{"formula": "Sr4V2O4(Se2O5)(SeO3)4", "sg": "Fdd2", "xc": "rVV10", "heat of formation [eV per atom]": -1.9}
{"formula": "silver tantalate", "sg": "R3c, rhombohedral", "xc": "vdW-DF2", "heat of formation [eV per atom]": -2.3}
{"formula": "calcium aluminum silicon nitride", "sg": "Cc, monoclinic", "xc": "PBE+D3", "heat of formation [eV per atom]": -1.4}
{"formula": "La4InSbS9", "sg": "P41212, tetragonal", "xc": "DFT (PBEsol)", "heat of formation [eV per atom]": -1.6}
{"formula": "Sc2Al", "sg": "P63/mmc, hexagonal", "xc": "optB88-vdW", "heat of formation [eV per atom]": -0.4}
{"formula": "KCu4AsS4", "sg": "P21", "xc": "B3LYP", "remark": "it relaxed far from the starting structure", "heat of formation [eV per atom]": -0.5}
{"formula": "rock-salt ZrN", "sg": "Fm-3m", "experiment": "formation enthalpy = -87 kcal/mol, or -1.89 eV/atom (298 K)", "xc": "LAK", "heat of formation [eV per atom]": -1.8}
{"formula": "iridium(IV) oxide", "sg": "P42/mnm, tetragonal", "experiment": "formation enthalpy = -241.5 kJ/mol (298 K)", "xc": "HSE06+D3", "heat of formation [eV per atom]": -0.7}
{"formula": "cubic europium(II) titanate", "xc": "r2SCAN+rVV10", "heat of formation [eV per atom]": -3.5}
{"formula": "Bi12TiO20", "sg": "I23, cubic", "xc": "HSE06 hybrid DFT", "heat of formation [eV per atom]": -1.3}
{"formula": "thallium arsenic selenide", "sg": "R3m, rhombohedral", "xc": "LAK", "heat of formation [eV per atom]": -0.4}
{"formula": "YCo3B2", "sg": "P6/mmm, hexagonal", "xc": "HSE06+D3", "heat of formation [eV per atom]": -0.4}
{"formula": "monoclinic copper difluoride", "experiment": "formation enthalpy = -531 kJ/mol (298 K)", "xc": "r2SCAN+U", "heat of formation [eV per atom]": -1.9}
{"formula": "BaZnP2O7", "sg": "P-1", "xc": "DFT (PBEsol)", "heat of formation [eV per atom]": -2.5}
{"formula": "CaFe4Sb12", "sg": "Im-3, cubic", "xc": "r2SCAN+rVV10, corrected for spin-orbit coupling", "heat of formation [eV per atom]": -0.1}
{"formula": "FeSi-type osmium monosilicide", "experiment": "formation enthalpy = -65.2 kJ/mol (298 K)", "xc": "r2SCAN, corrected for spin-orbit coupling", "heat of formation [eV per atom]": -0.3}
{"formula": "Mn2ZnAs2", "sg": "P-3m1, trigonal", "xc": "BEEF-vdW", "heat of formation [eV per atom]": 0.0}
{"formula": "LaPt", "sg": "Cmcm, orthorhombic", "experiment": "formation enthalpy = -199 kJ/mol (298 K, high temperature calorimetry)", "xc": "HSE06 hybrid DFT", "heat of formation [eV per atom]": -1.3}
{"formula": "Nd3Ga3Ge2O10S3", "sg": "P-62c, hexagonal", "xc": "r2SCAN meta-GGA", "heat of formation [eV per atom]": -2.4}
{"formula": "otavite (cadmium(II) carbonate)", "sg": "R-3c, rhombohedral", "experiment": "formation enthalpy = -752.1 kJ/mol, or -1.559 eV/atom (otavite, 298.15 K, solubility)", "xc": "BEEF-vdW", "heat of formation [eV per atom]": -1.4}
{"formula": "fluorite uranous oxide", "experiment": "formation enthalpy = -1085 kJ/mol (cubic, 298 K)", "xc": "DFT (PBEsol)", "heat of formation [eV per atom]": -3.3}
{"formula": "dipotassium trimolybdate", "sg": "C2/c, monoclinic", "xc": "r2SCANh", "heat of formation [eV per atom]": -2.2}
{"formula": "B2 RuAl", "sg": "Pm-3m", "experiment": "formation enthalpy = -120 kJ/mol", "xc": "AM05", "heat of formation [eV per atom]": -0.6}
{"formula": "caesium triborate", "sg": "P212121, orthorhombic", "xc": "MS2", "heat of formation [eV per atom]": -2.5}